Simulation summary

| Crystal | Symmetry | Theory | Result |
|---|---|---|---|
| CaPtAg | Cmcm | r2SCAN | absorption cross section per particle volume (C_abs/V) for a small sphere immersed in water, 400 to 700 nm 24 μm²/μm³; absorption cross section per particle volume (C_abs/V) for a small sphere immersed in water, 700 to 1350 nm 6.4 μm²/μm³ |
| Ca2Si5N8 | Cc | r2SCAN shifted to the HSE06 gap | refractive index n (λ → ∞) 1.97; ε_∞ 3.87; RI at 589 nm 2.00; Δn (long-wavelength limit) 0.007; optical anisotropy Δn (589 nm) 0.007; V_d 41 |